Computed values

formula	system	method	remark	net Ir atom uptake per ALD cycle at 300 °C [atoms/nm²]	net Ir atom uptake per ALD cycle at 400 °C [atoms/nm²]
thermal ALD of Ir on Ir(111) from Ir(acac)3, then O2	doses: 10 Pa for 2 s then 100 Pa for 10 s, with 5 s purges, acac: acetylacetonate	a mean-field microkinetic model on r2SCAN+rVV10//rev-vdW-DF2 (worse than guessing on published processes)	this model missed its lab check; the model has no sink for the precursor's carbon, so any that stays limits growth; self-limited growth	0.96	0.90